{"formula": "KCdFBrCl", "sg": "Cm, #8", "xc": "AM05", "remark": "doubtful: it includes the strain energy of another functional's geometry", "energy of formation [eV/atom]": -1.82}